First-principles data

Compound	System	Theory	Mean bond length from Cr to the ligand's alcohol OH [Å]	Mean bond length from Cr to the ligand's amine N [Å]	Mean bond length from Cr to hydroxide [Å]	Mean bond length from Cr to water [Å]	Number of hydrogen bonds donated to the outer waters	Number of hydrogen bonds accepted from the outer waters
[Cr(C₂H₇NO)(C₂H₈NO)(OH)(H₂O)₂]3+ cation in aqueous media	octahedral, quartet, ligand bound by 2 alcohol OH and 1 amine N, protonated at amine N and coordinated alcohol O ×2; ligand, in any protonation state: ethanolamine	B3LYP-D4/C-PCM with 12 explicit outer waters	2.046	2.071	1.899	2.002	9	1